Computed values

PET-MAD-S 1.6 (machine-learned potential) run on monoclinic ZrHfCa2SbP3 (Pm, #6) finished: average volume per atom = 22.7 A^3/atom
r2SCAN run on SnGe (P3m1) finished: average volume per atom = 29.1 A^3/atom
SCAN+rVV10 run on rhombohedral Ru2N (R-3m, #166), at p = 8 GPa finished: average volume per atom = 10.6 A^3/atom
SevenNet-0 (machine-learned potential) run on monoclinic La3Rb3S3Te2Se (Cm, #8) finished: average volume per atom = 35.3 A^3/atom
LDA run on orthorhombic RuLu2P (Amm2, #38) finished: average volume per atom = 18.4 A^3/atom
LDA run on HfTa2Nb2 (C2/m) finished: average volume per atom = 17.7 A^3/atom
LDA run on tetragonal Sn2ZnMgAs4 (I-4, #82) finished: average volume per atom = 26.0 A^3/atom
MACE-MPA-0 (machine-learned potential) run on Rb2RuO2Cl4 (I4/mmm) finished: average volume per atom = 30.4 A^3/atom
r2SCAN run on hexagonal Cu3Fe3Sb2As (P-6, #174) (remark: not the ground state) finished: average volume per atom = 16.3 A^3/atom
PBEsol run on monoclinic TaAsS (P2_1/c, #14) finished: average volume per atom = 17.8 A^3/atom
PBEsol run on rhombohedral MoHfGe2 (R-3m, #166) finished: average volume per atom = 17.7 A^3/atom
r2SCAN run on rhombohedral Ir3WO8 (R-3, #148) finished: average volume per atom = 9.9 A^3/atom